Crystal	System	Method	Remark	Largest change in Pt-C bond length on adsorption [Å]	Largest change in C-C bond length on adsorption [Å]	Largest change in C-H bond length on adsorption [Å]
MeCpPtMe3/W(110) (clean surface)	intact molecule, surface coverage 0.88 nm^-2	r2SCAN+rVV10	partly dissociated, with a bond stretched by over 18%; at best metastable, as a reacted form is lower in r2SCAN+rVV10	2.240	0.137	0.066